Simulation summary

Within r2SCAN, MgZnO<sub>2</sub> (Pmc2₁) containing 6.6×10²⁰ cm⁻³ Ce dopants on Mg sites (Ce occupancy of 3.12% of the Mg sites) (ordered alloy, periodic array of neutral dopants, at the undoped r2SCAN lattice, no spin-orbit coupling) (remark: not checked against measurements) is found to have a mean energy of the second-lowest majority-spin Ce f level in the conduction band (above the valence band edge) of 4.66 eV, a bottom of the second-lowest majority-spin Ce f level in the conduction band (above the valence band edge) of 3.95 eV, a top of the second-lowest majority-spin Ce f level in the conduction band (above the valence band edge) of 5.26 eV, a filling of the second-lowest majority-spin Ce f level in the conduction band of 0.0 % and a share on Ce of the second-lowest majority-spin Ce f level in the conduction band of 82 %.
substitutionally Ce-doped MgZnO<sub>2</sub> (Pmc21, 12.5% of Zn sites, 2.6×10²¹ cm⁻³) (ordered alloy, periodic array of neutral dopants, at the undoped r2SCAN lattice, no spin-orbit coupling) was studied in r2SCAN (remark: not checked against measurements; dopant states pin the Fermi level, so the carrier count is an estimate), where its mean energy of the second-lowest majority-spin Ce f level in the conduction band (above the valence band edge) equals 5.36 eV, its bottom of the second-lowest majority-spin Ce f level in the conduction band (above the valence band edge) equals 4.72 eV, its top of the second-lowest majority-spin Ce f level in the conduction band (above the valence band edge) equals 6.37 eV, its filling of the second-lowest majority-spin Ce f level in the conduction band equals 0.0 % and its share on Ce of the second-lowest majority-spin Ce f level in the conduction band equals 86 %.